First-principles data

When carbon dioxide (space group P42/mnm) is calculated with rVV10, the frequency of the lowest Γ-point optical mode (negative values denote imaginary frequencies) is 101.5 cm^-1.
When Ga2Al2PAs3 (space group Pmm2) is calculated with DFT (r2SCAN), the frequency of the lowest Γ-point optical mode (negative values denote imaginary frequencies) is 81.42 cm^-1, the average lattice thermal conductivity at room temperature is 34.23 W/m·K and the average lattice thermal conductivity of the isotopically pure crystal at room temperature is 34.88 W/m·K.
We ran SevenNet-0 (machine-learned potential) on CuAu2NiIn (space group P3m1) (constrained to the CuAu2AgIn lattice) and found that its frequency of the lowest Γ-point optical mode (negative values denote imaginary frequencies) is 25.50 cm^-1.
We ran hybrid DFT (HSE06) on AgPdIn2Bi2 (space group F222) and found that its frequency of the lowest Γ-point optical mode (negative values denote imaginary frequencies) is 41.90 cm^-1.